| Compound | Space group | Case | Functional | Result |
|---|---|---|---|---|
| Mo$_{2}$CrB$_{6}$P$_{12}$ | No. 189 | temperature: 300 | DFT-r2SCAN | lattice thermal conductivity along the most conductive direction at 300 K (BTE, r2SCAN) 84.83 W/m-K; directionally averaged lattice thermal conductivity κ$_{l}$ at 300 K for a monoisotopic composition (Peierls–Boltzmann equation, r2SCAN) 82.72 W/m-K; r2SCAN BTE 4ph share of heat-carrying phonon scattering at T = 300 K 2.4 %; phonon mean free path at 50% cumulative lattice thermal conductivity at 300 K (BTE, r2SCAN) 196.1 nm; lattice thermal conductivity κ$_{a}$ at 300 K from r2SCAN BTE calculations 84.83 W/m-K; κ$_{L}$ along b at 300 K (r2SCAN, phonon BTE) 84.83 W/m-K |
| Mn$_{4}$Al$_{3}$As$_{3}$TeSe$_{3}$ | No. 31 | - | r2SCAN+U | mean atomic volume 25 Å^3/atom |